Relaxed structures from a DFT study of these cases:
- an O vacancy with added 2 H near the interface of amorphous HfO2 on amorphous Al2O3
- an O vacancy near the interface of amorphous HfO2 on amorphous Al2O3

They can include metastable forms and reference structures, such as a clean host or a free molecule. Learned potentials proposed many of the starting structures, and made any amorphous part.

A periodic cell (Al52H2Hf40O157, charge +1, net moment 1 μB), relaxed in r2SCAN:
251
Lattice="11 0 0 0 11 0 0 0 23.3476" pbc="T T T"
Al 3.329 7.173 0.022
O 0.756 4.513 0.141
Hf 0.061 6.55 0.28
Hf 1.225 9.499 0.293
Hf 4.694 2.256 0.422
O 9.67 3.084 0.498
O 3.773 5.456 0.532
O 2.456 0.159 0.55
O 7.095 7.256 0.63
Hf 8.175 1.838 0.792
Hf 4.497 9.998 1.029
Hf 8.043 8.945 1.072
O 1.797 7.639 1.161
O 10.011 8.192 1.158
O 4.421 7.84 1.354
O 8.608 10.982 1.478
O 7.484 4.968 1.564
O 0.973 1.903 1.668
Hf 5.375 5.786 1.815
O 6.313 9.841 1.804
O 5.068 3.719 1.933
O 4.413 1.103 2.017
O 10.177 5.585 2.002
Hf 0.055 3.727 2.117
O 0.847 9.937 2.285
O 7.065 1.763 2.596
Hf 2.323 0.702 2.762
O 3.432 9.894 2.789
O 1.688 4.377 2.912
Hf 2.869 7.947 3.075
Hf 10.609 8.498 3.128
O 8.415 9.055 3.162
Hf 8.464 5.257 3.289
O 3.896 6.248 3.305
Hf 7.399 10.91 3.367
O 9.558 3.463 3.535
O 6.593 6.422 3.487
Hf 5.288 2.554 3.62
O 1.089 7.311 3.565
O 3.453 1.829 4.121
O 9.389 6.988 4.123
O 7.119 3.98 4.357
O 8.97 0.574 4.495
O 1.262 0.817 4.466
O 4.558 4.154 4.547
Hf 2.65 4.978 4.495
Hf 7.424 7.922 4.694
O 6.303 9.735 4.666
O 10.716 9.21 4.986
O 6.468 1.531 5.133
Hf 8.394 2.523 5.066
O 3.105 8.278 5.19
Hf 10.755 0.131 5.524
O 1.839 3.441 5.519
Hf 5.753 5.503 5.56
O 1.247 6.034 5.722
O 7.764 6.096 5.772
O 5.705 7.551 5.798
O 4.174 0.244 6.017
Hf 10.369 7.19 6.044
Hf 4.68 9.304 5.978
Hf 2.63 1.612 6.12
O 10.007 5.085 6.135
O 10.279 2.112 6.204
O 8.54 8.628 6.186
O 3.805 5.734 6.316
O 1.415 0.017 6.878
O 8.084 3.162 6.938
Hf 0.606 4.143 6.944
O 4.354 2.797 6.969
Hf 2.551 7.144 6.952
Hf 5.642 1.236 7.171
O 0.786 8.22 7.216
O 9.888 10.627 7.429
O 7.712 0.803 7.548
O 6.264 5.007 7.47
Hf 8.389 5.114 7.51
Hf 7.933 9.821 7.606
O 5.873 10.046 7.605
O 1.568 2.461 7.818
O 3.643 8.681 7.808
O 9.516 6.949 7.869
Hf 9.413 1.814 8.109
O 1.537 5.577 8.143
O 10.079 3.837 8.421
Hf 0.619 9.906 8.387
O 3.849 0.748 8.578
Hf 4.923 4.047 8.642
O 6.002 2.34 8.908
O 10.982 0.8 9.382
O 4.166 5.899 9.367
O 8.415 9.252 9.407
Hf 4.265 9.903 9.392
O 3.19 3.476 9.547
Hf 2.22 1.618 9.561
O 8.35 5.486 9.554
O 2.117 10.325 9.737
Hf 2.179 5.237 9.942
Hf 9.415 7.337 9.891
O 0.104 8.571 9.939
O 8.871 2.207 10.023
O 5.736 8.408 10.041
O 5.875 10.926 10.32
O 0.803 3.89 10.513
Hf 9.58 4.099 10.545
O 2.306 7.075 10.71
O 5.64 3.953 10.767
Hf 5.655 1.863 10.865
Hf 4.482 7.154 10.954
O 10.443 6.068 11.079
Hf 7.231 9.61 11.085
O 3.754 1.503 11.189
O 3.652 9.068 11.23
Hf 10.193 0.908 11.322
O 1.321 1.513 11.537
O 8.314 7.857 11.5
Hf 1.554 8.926 11.462
H 3.567 5.091 11.729
O 8.219 0.297 11.768
O 10.236 2.783 12.121
O 8.227 4.429 12.064
Al 6.499 4.723 12.067
O 6.079 6.464 12.069
O 10.97 10.158 12.1
Al 0.949 3.272 12.182
H 3.368 5.725 12.336
Al 2.766 1.253 12.688
O 6.463 2.106 12.709
Al 10.736 6.303 12.821
Al 7.44 7.32 12.995
O 1.039 7.54 13.035
O 6.797 9.103 13.01
O 0.747 4.854 13.107
O 2.122 10.498 13.207
Al 8.101 1.346 13.343
O 2.279 2.938 13.354
O 4.256 0.676 13.623
O 9.037 6.34 13.583
O 9.823 0.779 13.652
Al 2.59 6.78 13.83
O 6.539 4.599 13.868
Al 0.328 10.708 13.883
Al 8.335 4.557 13.994
O 3.494 8.285 14.091
Al 5.617 1.582 14.211
O 8.615 2.826 14.297
Al 3.575 10.094 14.286
O 7.009 0.495 14.537
O 4.314 5.913 14.521
Al 1.528 4.121 14.689
Al 6.824 9.731 14.681
O 6.723 7.312 14.756
O 0.857 1.238 14.887
Al 10.214 2.151 14.905
Al 5.344 4.645 15.15
Al 4.88 7.572 15.064
O 1.89 5.871 15.189
O 10.814 9.668 15.218
O 10.823 3.848 15.324
O 5.176 9.541 15.323
O 5.193 2.829 15.403
O 8.221 9.183 15.614
O 8.395 5.215 15.802
O 3.071 10.87 15.79
Al 8.198 7.3 15.888
O 2.389 3.238 16.011
Al 2.176 1.385 16.052
O 9.975 7.083 16.202
O 9.632 1.228 16.306
Al 10.225 5.191 16.449
Al 9.315 10.426 16.355
Al 0.043 8.466 16.502
O 4.317 7.381 16.726
O 5.826 4.904 16.898
Al 2.215 6.263 16.91
Al 4.35 10.326 17.014
Al 5.489 2.425 17.174
O 1.604 7.94 17.177
O 5.29 0.754 17.343
Al 7.619 4.672 17.342
O 7.232 2.862 17.372
O 0.674 5.517 17.416
O 7.366 7.171 17.494
Al 8.506 1.67 17.56
O 10.336 9.698 17.637
O 8.012 10.987 17.607
O 2.461 1.575 17.762
Al 2.515 3.408 17.814
Al 5.629 7.647 17.844
O 9.541 4.366 17.927
O 3.17 5.202 17.965
O 5.533 9.364 18.053
O 2.958 10.087 18.201
O 4.389 3.186 18.431
Al 4.895 5.002 18.478
Al 2.117 8.681 18.703
Al 6.892 10.258 18.711
O 1.14 3.559 18.976
O 9.132 2.05 19.136
Al 0.12 5.068 19.08
O 7.602 5.135 19.089
O 5.335 6.601 19.203
Al 10.69 10.38 19.235
Al 2.688 0.52 19.254
Al 8.023 6.968 19.279
O 9.747 6.858 19.522
O 7.678 8.857 19.505
O 0.856 0.631 19.561
Al 8.795 3.833 19.584
O 0.675 8.995 19.691
O 1.117 6.256 20.004
O 3.062 7.924 19.951
O 6.714 0.434 20.1
Al 0.995 2.302 20.203
O 2.747 1.999 20.298
O 5.356 4.443 20.287
Al 3.976 3.216 20.397
O 9.449 10.779 20.392
Al 8.271 1.281 20.534
Al 0.013 7.564 20.481
O 3.782 10.652 20.541
O 10.23 4.243 20.554
Al 2.697 6.314 20.795
O 7.826 3.037 20.865
Al 5.737 6.103 20.994
O 7.291 6.983 21.029
O 2.99 4.537 21.139
Al 3.998 8.896 21.136
Al 7.27 8.726 21.21
Al 5.292 0.301 21.257
O 5.062 2.241 21.435
O 5.684 9.379 21.51
Al 6.378 3.496 21.65
O 4.336 6.977 21.728
O 0.481 2.428 21.91
Al 9.566 10.634 22.135
O 0.097 8.113 22.195
O 8.495 1.013 22.311
Al 10.383 3.887 22.343
O 6.391 5.104 22.427
O 1.952 6.358 22.449
O 8.405 9.316 22.44
O 9.462 5.574 22.726
O 3.149 8.985 22.777
Al 2.513 4.568 22.91
O 0.117 10.976 22.86
O 5.175 0.362 23.043
O 2.828 2.798 23.244
Al 1.354 1.545 23.273
O 6.62 2.716 23.297
Al 7.787 5.753 23.31

A periodic cell (Al52H2Hf40O157, charge +2), relaxed in r2SCAN:
251
Lattice="11 0 0 0 11 0 0 0 23.3476" pbc="T T T"
O 0.733 4.527 0.139
Al 3.291 7.18 0.051
Hf 0.036 6.569 0.249
Hf 1.186 9.503 0.319
Hf 4.673 2.278 0.444
O 9.651 3.104 0.496
O 3.745 5.465 0.54
O 2.421 0.164 0.569
O 7.088 7.276 0.625
Hf 8.166 1.847 0.791
Hf 8.038 8.964 1.047
Hf 4.47 10 1.047
O 10.023 8.243 1.123
O 1.744 7.63 1.199
O 4.394 7.844 1.372
O 8.582 10.994 1.477
O 7.458 4.992 1.578
O 0.941 1.928 1.66
Hf 5.351 5.814 1.83
O 6.298 9.842 1.787
O 5.048 3.741 1.943
O 4.401 1.113 2.029
O 10.163 5.631 2
Hf 0.029 3.756 2.111
O 0.833 9.928 2.315
O 7.056 1.78 2.614
Hf 2.301 0.719 2.745
O 3.413 9.906 2.81
O 1.659 4.404 2.93
Hf 2.846 7.966 3.145
Hf 10.596 8.453 3.116
O 8.411 9.049 3.144
Hf 8.439 5.283 3.307
O 3.875 6.264 3.323
Hf 7.365 10.902 3.341
O 9.525 3.487 3.52
O 6.571 6.451 3.495
Hf 5.27 2.595 3.635
O 1.076 7.278 3.677
O 3.419 1.867 4.098
O 9.392 7 4.143
O 7.072 3.988 4.338
O 1.221 0.845 4.427
O 8.925 0.566 4.484
Hf 2.612 5.008 4.497
O 4.526 4.21 4.559
Hf 7.44 7.941 4.71
O 6.289 9.729 4.656
Hf 8.365 2.525 5.032
O 10.71 9.203 4.974
O 6.425 1.566 5.158
O 3.152 8.216 5.218
Hf 10.716 0.139 5.476
O 1.787 3.468 5.5
Hf 5.781 5.527 5.557
O 7.778 6.054 5.718
O 5.72 7.545 5.842
O 1.372 6.032 5.879
O 4.141 0.252 6.019
Hf 2.583 1.621 6.048
Hf 10.511 7.206 6.021
Hf 4.654 9.306 5.972
O 10.07 5.123 6.115
O 10.256 2.103 6.161
O 8.522 8.65 6.202
O 3.874 5.554 6.607
O 1.401 0.04 6.816
O 4.248 2.797 6.841
O 8.106 3.204 6.892
Hf 0.639 4.191 6.987
Hf 5.607 1.282 7.175
O 0.899 8.232 7.223
Hf 2.635 7.055 7.265
O 9.883 10.656 7.401
O 6.306 5.046 7.496
Hf 8.427 5.139 7.487
O 7.678 0.858 7.567
Hf 7.925 9.865 7.593
O 5.861 10.116 7.606
O 1.6 2.495 7.809
O 9.577 6.975 7.82
O 3.699 8.725 7.827
Hf 9.403 1.833 8.056
Hf 4.636 4.206 8.295
O 1.439 5.608 8.316
Hf 0.662 9.946 8.323
O 10.088 3.839 8.399
O 3.865 0.83 8.595
O 5.854 2.588 8.816
O 3.962 6.076 9.249
O 0.001 0.838 9.333
O 8.473 9.272 9.368
Hf 4.334 9.985 9.359
O 8.429 5.512 9.55
Hf 2.234 1.731 9.574
O 3.144 3.645 9.618
O 2.147 10.347 9.712
Hf 9.487 7.344 9.839
O 0.144 8.611 9.882
O 8.82 2.222 9.967
O 5.826 8.473 9.962
Hf 2.041 5.359 10.156
O 5.932 0.029 10.31
O 0.775 3.798 10.536
Hf 9.582 4.04 10.51
Hf 5.633 2.049 10.771
Hf 4.572 7.177 10.822
O 5.477 4.068 10.994
O 10.65 6.065 10.974
Hf 7.275 9.648 11.024
O 3.681 8.989 11.126
Hf 10.243 0.813 11.236
O 3.762 1.577 11.167
Hf 1.614 8.932 11.318
O 1.332 1.459 11.541
O 8.421 7.884 11.459
O 8.331 0.253 11.749
O 10.179 2.638 12.096
O 8.28 4.459 12.055
Al 6.548 4.796 12.108
O 3.233 5.712 12.098
O 6.148 6.534 12.057
O 0.022 10.111 12.091
Al 0.88 3.17 12.204
H 3.776 4.938 12.341
O 6.545 2.053 12.63
Al 2.824 1.236 12.657
Al 10.763 6.252 12.755
Al 7.529 7.36 12.939
O 1.124 7.449 12.959
O 6.871 9.12 12.95
O 0.619 4.741 13.119
O 2.205 10.506 13.162
Al 8.177 1.311 13.293
O 2.236 2.882 13.367
O 4.317 0.664 13.584
O 9.097 6.352 13.552
Al 2.724 6.627 13.696
O 9.844 0.645 13.768
Al 0.429 10.704 13.812
O 6.608 4.585 13.891
O 3.584 8.201 13.917
Al 8.399 4.529 13.983
Al 5.692 1.572 14.135
H 0.586 8.464 14.186
Al 3.649 10.054 14.224
O 8.672 2.79 14.271
O 7.061 0.475 14.524
O 4.385 5.854 14.451
Al 6.861 9.705 14.618
Al 1.507 4.067 14.691
O 6.793 7.355 14.715
O 0.344 9.177 14.85
O 0.845 1.106 14.984
Al 10.214 2.071 14.955
Al 4.926 7.539 14.981
O 1.951 5.816 15.1
Al 5.39 4.595 15.151
O 5.207 9.496 15.252
O 5.251 2.767 15.404
O 10.838 3.765 15.381
O 8.296 9.22 15.589
O 3.142 10.847 15.745
O 8.431 5.205 15.793
Al 8.221 7.276 15.874
Al 2.226 1.346 16.046
O 2.416 3.191 15.987
O 9.985 7.078 16.204
O 9.559 1.235 16.369
Al 10.242 5.157 16.45
Al 0.088 8.415 16.484
Al 9.053 10.513 16.512
O 4.296 7.333 16.629
Al 2.28 6.242 16.837
O 5.838 4.93 16.879
Al 4.328 10.305 17.011
Al 5.499 2.364 17.191
O 1.634 7.9 17.167
Al 7.618 4.707 17.345
O 7.213 2.893 17.405
O 0.716 5.496 17.363
O 10.41 9.809 17.407
O 5.34 0.681 17.468
O 7.353 7.176 17.456
Al 8.505 1.761 17.641
O 7.947 0.072 17.746
O 2.53 1.55 17.747
Al 2.547 3.386 17.79
Al 5.593 7.599 17.781
O 9.552 4.385 17.944
O 3.189 5.171 17.922
O 5.474 9.307 17.999
O 2.93 10.079 18.182
O 4.414 3.166 18.416
Al 4.905 4.977 18.473
Al 2.11 8.661 18.689
Al 6.705 10.336 18.728
O 1.157 3.531 18.942
Al 0.167 5.037 19.042
O 7.589 5.168 19.085
Al 10.68 10.411 19.147
O 9.155 2.107 19.194
O 5.302 6.597 19.169
Al 2.689 0.512 19.251
Al 7.965 7.024 19.269
O 0.851 0.641 19.512
O 9.68 6.955 19.498
O 7.564 8.916 19.473
Al 8.791 3.9 19.626
O 0.609 8.992 19.57
O 1.09 6.277 19.969
O 3.019 7.946 19.977
O 6.666 0.48 20.148
Al 0.984 2.299 20.194
O 2.737 1.997 20.293
O 5.327 4.454 20.287
O 9.444 10.784 20.333
Al 3.949 3.23 20.42
Al 10.974 7.588 20.443
Al 8.251 1.307 20.55
O 10.255 4.288 20.548
O 3.766 10.653 20.535
Al 2.66 6.331 20.804
O 7.816 3.077 20.887
Al 5.705 6.12 20.992
O 7.242 7.021 21.005
O 2.95 4.55 21.139
Al 7.228 8.764 21.193
Al 3.97 8.899 21.166
Al 5.249 0.325 21.295
O 5.03 2.269 21.466
O 5.646 9.402 21.545
Al 6.358 3.513 21.668
O 4.304 6.989 21.73
O 0.461 2.435 21.897
Al 9.575 10.629 22.081
O 0.086 8.134 22.154
O 8.519 1.021 22.302
Al 10.369 3.899 22.339
O 6.372 5.126 22.425
O 8.391 9.335 22.408
O 1.921 6.373 22.453
O 9.432 5.581 22.718
O 3.111 8.988 22.803
O 0.11 10.979 22.84
Al 2.49 4.576 22.918
O 5.13 0.381 23.066
O 2.804 2.805 23.247
Al 1.327 1.553 23.271
O 6.607 2.722 23.307
Al 7.765 5.76 23.324

A periodic cell (Al52H2Hf40O157, charge +2), relaxed in r2SCAN:
251
Lattice="11 0 0 0 11 0 0 0 23.3476" pbc="T T T"
Al 3.296 7.176 0.038
O 0.733 4.519 0.142
Hf 0.039 6.554 0.248
Hf 1.179 9.495 0.315
Hf 4.67 2.266 0.424
O 9.65 3.094 0.501
O 3.745 5.461 0.54
O 2.419 0.155 0.574
O 7.082 7.263 0.63
Hf 8.15 1.853 0.792
Hf 4.47 10.002 1.037
O 10.02 8.226 1.139
Hf 8.038 8.948 1.056
O 1.743 7.625 1.209
O 4.388 7.841 1.371
O 8.573 10.99 1.471
O 7.466 4.984 1.582
O 0.947 1.916 1.675
Hf 5.361 5.798 1.81
O 6.296 9.831 1.791
O 5.047 3.731 1.942
O 4.396 1.108 2.022
O 10.169 5.622 2.014
Hf 0.026 3.742 2.107
O 0.843 9.915 2.326
O 7.059 1.772 2.625
Hf 2.304 0.702 2.756
O 3.426 9.896 2.82
O 1.662 4.376 2.938
Hf 2.869 7.952 3.128
Hf 10.624 8.419 3.115
O 8.427 9.044 3.15
Hf 8.449 5.277 3.315
O 3.896 6.251 3.327
Hf 7.376 10.893 3.336
O 9.528 3.479 3.532
O 6.576 6.446 3.498
Hf 5.269 2.582 3.629
O 1.112 7.25 3.69
O 3.425 1.85 4.115
O 9.415 6.998 4.152
O 7.069 3.974 4.339
O 8.939 0.546 4.487
O 1.242 0.817 4.463
Hf 2.614 4.998 4.486
O 4.523 4.193 4.558
Hf 7.462 7.937 4.708
O 6.293 9.72 4.653
Hf 8.368 2.506 5.035
O 10.743 9.178 4.983
O 6.43 1.552 5.166
O 3.182 8.18 5.241
Hf 10.723 0.116 5.494
O 1.8 3.478 5.538
Hf 5.799 5.52 5.516
O 7.81 6.032 5.685
O 1.402 6.036 5.907
O 5.752 7.537 5.861
O 4.134 0.233 6.046
Hf 10.535 7.232 6.044
Hf 4.68 9.299 5.975
Hf 2.588 1.623 6.071
O 10.12 5.15 6.146
O 10.257 2.067 6.165
O 8.535 8.654 6.202
O 3.916 5.54 6.606
O 1.412 0.036 6.873
O 4.275 2.784 6.858
O 8.136 3.211 6.89
Hf 0.69 4.232 7.046
Hf 5.619 1.245 7.178
Hf 2.685 7.046 7.218
O 0.931 8.229 7.27
O 9.91 10.625 7.424
O 6.349 5.06 7.469
Hf 8.462 5.153 7.47
O 7.707 0.841 7.558
Hf 7.945 9.851 7.615
O 5.877 10.091 7.626
O 1.601 2.501 7.843
O 9.591 7.017 7.837
O 3.687 8.733 7.832
Hf 9.425 1.838 8.057
Hf 4.74 4.192 8.283
O 10.101 3.865 8.402
O 1.512 5.638 8.39
Hf 0.673 9.944 8.368
O 3.888 0.821 8.653
O 5.906 2.539 8.783
O 3.941 6.117 9.233
O 10.981 0.834 9.367
O 8.497 9.305 9.409
Hf 4.284 9.943 9.395
O 8.406 5.562 9.527
Hf 2.161 1.661 9.613
O 3.253 3.572 9.597
O 2.126 10.446 9.77
Hf 9.483 7.356 9.867
O 8.855 2.241 9.97
O 0.261 8.521 9.97
O 5.816 8.524 10.037
Hf 2.215 5.15 10.191
O 5.831 0.037 10.41
O 0.87 3.71 10.49
Hf 9.567 4.106 10.503
Hf 5.497 2.067 10.728
O 5.598 4.166 10.747
Hf 4.703 7.064 10.84
O 3.441 8.678 10.932
O 10.588 6.02 10.973
Hf 7.268 9.694 11.07
O 3.639 1.607 11.22
Hf 10.14 0.942 11.28
O 8.445 7.938 11.495
O 1.231 1.446 11.607
Hf 1.45 9.079 11.555
O 8.227 0.352 11.752
O 3.099 6.085 11.832
O 8.276 4.476 12.03
O 6.239 6.528 12.036
O 10.156 2.793 12.086
Al 6.557 4.763 12.056
O 10.873 10.182 12.127
Al 0.861 3.207 12.218
O 6.415 2.157 12.578
Al 2.7 1.248 12.716
Al 10.752 6.289 12.744
H 4.537 3.839 12.8
O 1.079 7.515 12.821
Al 7.548 7.387 12.981
O 6.851 9.146 12.976
H 3.89 3.631 13.105
O 0.692 4.819 13.061
O 2.086 10.473 13.185
Al 8.063 1.418 13.293
O 2.167 2.898 13.391
O 9.1 6.359 13.541
O 4.199 0.678 13.601
Al 2.739 6.65 13.573
O 9.777 0.825 13.656
O 6.596 4.644 13.848
O 3.542 8.257 13.886
Al 0.245 10.755 13.909
Al 8.376 4.604 13.996
Al 5.567 1.638 14.097
O 8.586 2.865 14.278
Al 3.569 10.064 14.264
O 4.363 5.935 14.37
O 6.951 0.556 14.457
Al 6.803 9.794 14.641
Al 1.479 4.14 14.689
O 6.755 7.341 14.714
O 0.811 1.231 14.904
Al 10.164 2.174 14.918
O 1.95 5.89 15.039
Al 4.891 7.589 14.963
Al 5.356 4.666 15.082
O 5.147 9.538 15.249
O 10.772 9.67 15.201
O 5.18 2.854 15.344
O 10.779 3.878 15.305
O 8.176 9.242 15.608
O 8.4 5.249 15.793
O 3.027 10.843 15.761
Al 8.167 7.366 15.904
Al 2.149 1.38 16.046
O 2.355 3.235 15.983
O 9.939 7.132 16.211
O 9.59 1.252 16.311
Al 10.207 5.241 16.439
Al 9.275 10.453 16.371
Al 0.029 8.496 16.503
O 4.28 7.375 16.621
O 5.808 4.938 16.84
Al 2.261 6.305 16.793
Al 4.301 10.352 17.004
Al 5.469 2.438 17.117
O 1.601 7.965 17.142
O 5.267 0.766 17.301
O 7.208 2.892 17.328
Al 7.59 4.698 17.308
O 0.707 5.544 17.329
O 7.316 7.206 17.478
O 7.973 0.009 17.61
Al 8.459 1.69 17.559
O 10.32 9.736 17.629
O 2.467 1.584 17.745
Al 2.518 3.428 17.776
Al 5.566 7.65 17.79
O 9.572 4.419 17.935
O 3.17 5.217 17.88
O 5.487 9.37 18.005
O 2.926 10.104 18.199
O 4.388 3.203 18.395
Al 4.879 5.01 18.437
Al 2.089 8.688 18.691
Al 6.833 10.278 18.696
O 1.152 3.579 18.942
Al 0.136 5.075 19.014
O 7.579 5.154 19.05
O 9.083 2.09 19.125
O 5.285 6.613 19.163
Al 10.671 10.411 19.232
Al 2.66 0.539 19.253
Al 7.976 7.002 19.26
O 0.831 0.67 19.547
O 9.697 6.911 19.509
O 7.624 8.888 19.494
Al 8.789 3.876 19.579
O 0.649 9.018 19.677
O 1.09 6.277 19.971
O 3.031 7.944 19.951
O 6.673 0.461 20.092
Al 0.978 2.342 20.193
O 2.732 2.024 20.285
O 5.338 4.46 20.273
Al 3.961 3.238 20.388
O 9.424 10.815 20.384
Al 8.237 1.312 20.528
O 10.247 4.25 20.535
Al 10.979 7.583 20.457
O 3.745 10.668 20.548
Al 2.663 6.334 20.79
O 7.825 3.083 20.882
Al 5.695 6.119 20.981
O 7.242 7 21.002
O 2.965 4.555 21.133
Al 3.958 8.911 21.147
Al 7.231 8.743 21.199
Al 5.258 0.317 21.259
O 5.041 2.264 21.441
O 5.647 9.396 21.518
Al 6.359 3.518 21.651
O 4.3 6.992 21.728
O 0.462 2.432 21.908
Al 9.537 10.655 22.125
O 0.077 8.113 22.179
O 8.46 1.03 22.309
Al 10.359 3.888 22.329
O 6.356 5.125 22.432
O 8.382 9.327 22.424
O 1.923 6.367 22.451
O 9.432 5.568 22.722
O 3.106 8.984 22.799
Al 2.492 4.572 22.906
O 0.084 10.978 22.875
O 5.134 0.373 23.047
O 2.802 2.801 23.246
Al 1.325 1.548 23.276
O 6.596 2.735 23.307
Al 7.761 5.75 23.317
